Computed values

amorphous InGaZnO4 (cooled at 270 K/ps), Ga atom (bonded to 5 O at 1.87 to 2.01 Å), defect-free, quenched sample 8 by LAK on r2SCAN geometries (remark: such values missed their lab check; a learned potential made the glass) → ⁷¹Ga NMR quadrupolar coupling parameter C_Q 13.6 MHz